First-principles data

amorphous InGaZnO4 of low density (4.75 g/cm³), O atom (of a hydroxyl; neighbours Zn at 1.91 Å (which has 3 O), Ga at 1.95 Å (4 O); H at 0.972 Å; 0.97 Å from the defect) at interstitial H (charge +1; as a hydroxyl; nearest metals Zn at 2.4 Å, Ga at 2.5 Å, Zn at 2.7 Å, Zn at 3.3 Å and Zn at 3.3 Å), 1 eV broadening, energy scale calibrated to ZnO's measured peak; r2SCAN with half a core hole (remark: such values missed their lab check; a learned potential made the glass; includes a lasting rearrangement of the glass); O K-edge absorption onset at a cross section of 0.25 Mb 533.98 eV; O K-edge XAS centroid (528–548 eV) 540.17 eV; O K-edge NEXAFS peak position (1st of 2) 537.7 eV; O K-edge XAS peak position (peak 2 of 2) 544.5 eV
amorphous gallium-zinc oxide (1:2 Ga:Zn), O atom (neighbours Zn at 1.86 Å (which has 2 O), Zn at 1.90 Å (4 O), Zn at 2.05 Å (4 O), Zn at 2.10 Å (4 O); 2.67 Å from the defect) at an O vacancy (charge 0; the missing O was bonded to 1 Ga and 3 Zn; nearest metals Zn at 1.4 Å, Ga at 1.7 Å, Zn at 2.5 Å, Zn at 2.7 Å and Zn at 2.8 Å), spectral broadening 1 eV, measured ZnO peak used as the energy calibration standard; LAK with a full core hole on r2SCAN geometries (remark: such values missed their lab check; a learned potential made the glass); O K-edge absorption onset at a cross section of 0.25 Mb 531.77 eV; O K-edge XAS centroid (528–548 eV) 538.65 eV; O K-edge NEXAFS peak position (1st of 3) 534.5 eV; O K-edge XAS peak position (peak 2 of 3) 536.5 eV; position of the 3rd of 3 oxygen K-edge X-ray absorption peaks 545.1 eV
amorphous indium-gallium oxide (1:2 In:Ga), O atom (neighbours Ga at 1.86 Å (which has 4 O), Ga at 1.87 Å (3 O), In at 2.27 Å (6 O); 2.2 Å from the defect) at an O vacancy (charge 0; the missing O was bonded to 1 In and 2 Ga; nearest metals Ga at 1.2 Å, In at 2.2 Å, Ga at 2.6 Å, Ga at 2.8 Å and Ga at 3.5 Å), spectral broadening 1 eV, measured ZnO peak used as the energy calibration standard; r2SCAN with half a core hole (remark: such values missed their lab check; a learned potential made the glass); O K-edge absorption onset at a cross section of 0.25 Mb 531.91 eV; O K-edge XAS centroid (528–548 eV) 538.54 eV; O K-edge NEXAFS peak position (1st of 4) 533.4 eV; O K-edge XAS peak position (peak 2 of 4) 535.2 eV; position of the 3rd of 4 oxygen K-edge X-ray absorption peaks 536.6 eV; energy of the 4th of 4 peaks in the oxygen K-edge X-ray absorption spectrum 539.7 eV
amorphous indium-zinc oxide (5:1 In:Zn), O atom (neighbours In at 2.10 Å (which has 5 O), In at 2.11 Å (5 O), In at 2.14 Å (5 O); 1.68 Å from the defect) at an O vacancy (charge +2; the missing O was bonded to 3 In and 1 Zn; nearest metals In at 2.2 Å, In at 2.3 Å, Zn at 2.7 Å, In at 2.7 Å and In at 3.4 Å), spectral broadening 1 eV, measured ZnO peak used as the energy calibration standard; r2SCAN with a full core hole (remark: such values missed their lab check; a learned potential made the glass); O K-edge absorption onset at a cross section of 0.25 Mb 531.33 eV; O K-edge XAS centroid (528–548 eV) 538.28 eV; O K-edge NEXAFS peak position (1st of 3) 532.8 eV; O K-edge XAS peak position (peak 2 of 3) 535.8 eV; position of the 3rd of 3 oxygen K-edge X-ray absorption peaks 546.7 eV
amorphous indium gallium zinc oxide with an atomic ratio of In:Ga:Zn = 2:3:1, hydroxyl's O at interstitial H (charge +1); LAK with a full core hole on r2SCAN geometries (remark: such values missed their lab check; a learned potential made the glass; some sites aren't minima in HSE06; some sites include a lasting rearrangement of the glass); site-averaged O K-edge XANES onset energy (34 sites, 0.25 Mb cross-section criterion, 1 eV broadening, energy scale aligned with the measured ZnO peak) 533.72 eV; lower end of the range of oxygen K-edge onsets across 34 sites (defined at 0.25 Mb, 1 eV spectral broadening, energy axis calibrated with the measured ZnO peak) 533.10 eV; O K-edge XANES onset energy (maximum across 34 sites, 0.25 Mb cross-section criterion, 1 eV broadening, energy scale aligned with the measured ZnO peak) 534.64 eV; 1σ(E_onset) for O K-edge absorption over 34 sites 0.37 eV; O K-edge onset for O bonded to 2 Ga (σ = 0.25 Mb, 1 eV broadening, calibrated to expt. ZnO peak, avg. of 4 sites) 533.91 eV; O K-edge absorption onset averaged over the 3 sites bonded to 2 In and 1 Zn (0.25 Mb threshold, 1 eV broadening, calibrated to the measured ZnO peak) 533.23 eV
amorphous indium-gallium oxide (1:5 In:Ga), O atom (neighbours Ga at 1.84 Å (which has 4 O), Ga at 1.84 Å (4 O), In at 2.26 Å (6 O)), pristine structure from quench run 3, 1 eV line broadening, absolute energy scale set by the measured peak of ZnO; r2SCAN with half a core hole (remark: such values missed their lab check; a learned potential made the glass); O K-edge absorption onset at a cross section of 0.25 Mb 532.64 eV; O K-edge XAS centroid (528–548 eV) 538.78 eV; O K-edge NEXAFS peak position (1st of 2) 534.7 eV; O K-edge XAS peak position (peak 2 of 2) 539.3 eV
amorphous Ga-Zn oxide (Ga:Zn = 5:1), O atom (neighbours Ga at 1.87 Å (which has 5 O), Ga at 1.95 Å (6 O), Ga at 1.98 Å (5 O), Ga at 2.34 Å (4 O); 3.74 Å from the defect) at an O vacancy (charge 0; the missing O was bonded to 3 Ga; nearest metals Ga at 1.5 Å, Ga at 1.6 Å, Ga at 2.2 Å, Ga at 3.1 Å and Zn at 3.5 Å), 1 eV broadening, energy scale calibrated to ZnO's measured peak; r2SCAN with a full core hole (remark: such values missed their lab check; a learned potential made the glass); O K-edge absorption onset at a cross section of 0.25 Mb 532.81 eV; O K-edge XAS centroid (528–548 eV) 539.14 eV; O K-edge NEXAFS peak position (1st of 3) 534.7 eV; O K-edge XAS peak position (peak 2 of 3) 539.5 eV; position of the 3rd of 3 oxygen K-edge X-ray absorption peaks 545.8 eV
amorphous indium-zinc oxide (1:2 In:Zn), O atom (of a hydroxyl; neighbours Zn at 1.99 Å (which has 4 O), Zn at 2.13 Å (4 O), In at 2.29 Å (6 O); H at 0.989 Å; 0.99 Å from the defect) at interstitial H (charge +1; as a hydroxyl; nearest metals Zn at 2.5 Å, Zn at 2.5 Å, In at 2.7 Å, In at 2.9 Å and Zn at 3.1 Å), spectral broadening 1 eV, measured ZnO peak used as the energy calibration standard; r2SCAN with a full core hole (remark: such values missed their lab check; a learned potential made the glass; includes a lasting rearrangement of the glass); O K-edge absorption onset at a cross section of 0.25 Mb 533.59 eV; O K-edge XAS centroid (528–548 eV) 539.30 eV; O K-edge NEXAFS peak position (1st of 3) 535.4 eV; O K-edge XAS peak position (peak 2 of 3) 538.2 eV; position of the 3rd of 3 oxygen K-edge X-ray absorption peaks 545.7 eV
amorphous Ga-Zn oxide (Ga:Zn = 2:1), O atom (neighbours Ga at 1.84 Å (which has 4 O), Ga at 1.86 Å (4 O), Zn at 1.91 Å (4 O)), defect-free, quenched sample 1, 1 eV broadening, energy scale calibrated to ZnO's measured peak; r2SCAN with half a core hole (remark: such values missed their lab check; a learned potential made the glass); O K-edge absorption onset at a cross section of 0.25 Mb 532.97 eV; O K-edge XAS centroid (528–548 eV) 539.09 eV; position of the only O K-edge absorption peak 537.4 eV
amorphous In-Ga-Zn oxide (In:Ga:Zn = 1:4:1), O atom (neighbours Ga at 1.82 Å (which has 5 O), Zn at 1.92 Å (4 O), Zn at 2.03 Å (5 O)), defect-free, quenched sample 5, 1 eV broadening, energy scale calibrated to ZnO's measured peak; LAK with a full core hole on r2SCAN geometries (remark: such values missed their lab check; a learned potential made the glass); O K-edge absorption onset at a cross section of 0.25 Mb 532.17 eV; O K-edge XAS centroid (528–548 eV) 538.49 eV; O K-edge NEXAFS peak position (1st of 2) 535.9 eV; O K-edge XAS peak position (peak 2 of 2) 539.4 eV
amorphous indium gallium zinc oxide with an atomic ratio of In:Ga:Zn = 3:1:1, O atom (neighbours Ga at 1.87 Å (which has 4 O), In at 2.18 Å (5 O), In at 2.26 Å (3 O), In at 2.34 Å (6 O); 2.45 Å from the defect) at an O vacancy (charge 0; the missing O was bonded to 2 In and 1 Ga; nearest metals In at 1.4 Å, Ga at 1.8 Å, In at 2.9 Å, In at 3.3 Å and Zn at 3.5 Å), spectral broadening 1 eV, measured ZnO peak used as the energy calibration standard; r2SCAN with a full core hole (remark: such values missed their lab check; a learned potential made the glass; includes a lasting rearrangement of the glass); O K-edge absorption onset at a cross section of 0.25 Mb 531.59 eV; O K-edge XAS centroid (528–548 eV) 538.64 eV; O K-edge NEXAFS peak position (1st of 5) 533.7 eV; O K-edge XAS peak position (peak 2 of 5) 536.9 eV; position of the 3rd of 5 oxygen K-edge X-ray absorption peaks 539.0 eV; energy of the 4th of 5 peaks in the oxygen K-edge X-ray absorption spectrum 542.7 eV